Calculated properties

compound & space group & theory & μ$_{orb}$ of Mn (spins ∥ c) [Bohr magnetons] & orbital moment per Mn atom (M ∥ a) [Bohr magnetons] \\
\hline
MnF$_3$ & P4$_2$/mnm, No. 136 & r2SCAN + SOC & -0.005 & -0.015 \\